DFT results

compound & space group & case & theory & remark & result \\
\hline
Hf1 O5 W1 & Pmn2_1, No. 31 & - & GGA-PBEsol & doubtful & hole mass (harmonic mean over directions) 1.670 m_e \\
Al4 N1 P1 Sb2 & R3m, No. 160 & at p = 1 GPa & GGA-PBEsol & - & density of states within about 0.2 eV of the Fermi level 0.204 states/eV per atom \\